Computed values

## CoNbGe2(100) surface (P4/nmm), film 12.9 angstroms in thickness
r²SCAN+rVV10 results
work function: 4.57 eV

## Hf2InN (R-3m)
SCAN+rVV10 results
density of states within about 0.4 eV of the Fermi energy: 0.367 states/eV per atom

## InGa2AlP4(11-20) surface (P3m1), film 9.8 angstroms in thickness
PBEsol results
CBM depth below vacuum: 4.00 eV

## ScHf2Cu9 (C2/m), Pd substitutional on Cu (site 3 of 3), substitution level 1/27
r2SCAN results
unit-cell edge length a: 8.560 angstrom
lattice parameter b: 4.894 angstrom
cell length c: 8.601 angstrom
average nearest-neighbor distance at the 7-coordinate dopant site: 2.545 angstrom
lattice volume change on a per-atom basis: 0.745 %

## α-CV2(001) surface, film 5.0 angstroms in thickness
PBEsol results
density of states within about 0.2 eV of the Fermi energy: 0.752 states/eV per atom

## Mo3VS4Te4 (Pm), I substituting for Te (site 3 of 4), 1 in 8
WC results
density of states within about 0.4 eV of the Fermi energy: 0.432 states/eV per atom

## KGaSe2 (C2/c)
SCAN+rVV10 results
conduction-band effective mass: 0.26 m0

## MgHgS2(010) surface (Cm), film 6.2 angstroms in thickness
HSE06 results
IP: 6.47 eV

## YAgIn5 (P4/mmm), Cd substitutional on In (12-fold site), substitution level 1/20
r²SCAN+SOC results
substitution energy: -0.04 eV

## MnFe2F8(101) surface (I-42m), film 8.7 angstroms in thickness
r2SCAN results
remark: not the ground state
magnetic moment: 1.36 Bohr magnetons per atom

## CaMgAl4 (F-43m)
r2SCAN results
unit-cell edge length a: 7.820 angstrom

## Sr3AsClBr2 (P4/mmm), neutral Br-on-Cl antisite, 28-atom supercell, elemental reference states
PBEsol results
ΔE_f: 0.28 eV

## SrMg2InGe (I4mm), Ca substituting for Mg, 1 in 10
HSE06 results
substitution energy: 0.30 eV

## LaO2(010) surface (P-1), film 12.7 angstroms in thickness
vdW-DF2 results
calculated band gap E_g: 0.00 eV

## CaPdNiP2, (100)-oriented film, approximately 8 Å thick, with Ba on the outermost Ca sites
HSE06 results
density of states within about 0.2 eV of the Fermi energy: 0.285 states/eV per atom

## Hf8C4N (R-3m)
HISS results
remark: doubtful: the average over energy may be far from the value at the Fermi level itself, and can even change the other way
density of states within about 0.4 eV of the Fermi energy: 0.257 states/eV per atom

## RbCu2VS4 (Ama2), Te substitutional on S (next to 2 Cu and 1 V), substitution level 1/16
HSE06 results
unit-cell edge length a: 7.598 angstrom
lattice parameter b: 18.69 angstrom
cell length c: 5.479 angstrom
average nearest-neighbor distance at the 3-coordinate dopant site: 2.551 angstrom
lattice volume change on a per-atom basis: 2.123 %

## corundum-type In2S3, Fe substitutional on In, substitution level 1/16
r2SCAN results
remark: doubtful: two programs disagree under PBEsol
net spin magnetic moment per cell: 5 μ_B
maximum local spin moment: 3.865 μ_B

## ZrNbSn (I4/mmm)
r2SCAN results
unit-cell edge length a: 4.049 angstrom
cell length c: 15.56 angstrom

## Sn4SeS4 (I4/m)
MS-B86bl results
remark: doubtful: it includes the strain energy of another functional's geometry
enthalpy of mixing ΔH_mix from the I4/m end members Sn4S5 and Sn4Se5: -3.106 meV atom⁻¹

## NbCo4Au (F-43m)
HSE06 results
remark: doubtful: the run may have ended in a false, metastable or unconverged electronic or spin state
density of states within about 0.4 eV of the Fermi energy: 0.587 states/eV per atom
spin polarisation near the Fermi level: -52.78 %
maximum local spin moment: 2.022 μ_B

## ZrReS4 (C2/m), sheet, 3 layers
r²SCAN+rVV10 results
remark: doubtful: the cells may differ in a second way, such as a distortion that only some of them made, so their differences needn't come from the stated change
calculated band gap E_g: 0.00 eV

## Pd3Cd (P63/mmc)
PBEsol+DMFT results
maximum PM-phase persistent d-shell moment: 0.034 μ_B
instantaneous d-shell moment (maximum over sites): 0.536 μ_B
quasi-particle mass in units of the bare band mass: 1.048

## Nb5BGe3 (P63/mcm), neutral Nb vacancy (17-fold site), 36-atom cell
r2SCAN results
maximum host-atom displacement Δr_max: 0.315 angstrom